Simulation summary

Q: What does HSE give for an O vacancy plus added NH near the interface between amorphous La₂O₃ and the amorphous SiO₂ beneath it (0.5 Å from interface 1 on the amorphous La₂O₃ side) (remark: one site in one model; not checked against measurements)?
A: The binding energy (positive if bound) relative to a free NH radical (charge +1 before and after) is 4.79 eV, the binding energy (positive if bound) relative to a free NH radical (charge 0 before and after) is 5.95 eV and the binding energy (positive if bound) relative to a free NH radical (Fermi level at mid-gap of amorphous La2O3) is 5.95 eV.

Task: estimate the r2SCAN+rVV10 result for an S vacancy with added NH near the interface of amorphous Al2O3 on monolayer MoS2 (1.5 Å into the monolayer MoS2 from interface 1) (remark: one site in one model; the passivant doesn't stay bonded at the defect; not checked against measurements).
Answer: binding energy (positive if bound) relative to a free NH radical (Fermi level at the VBM of monolayer MoS2) 6.45 eV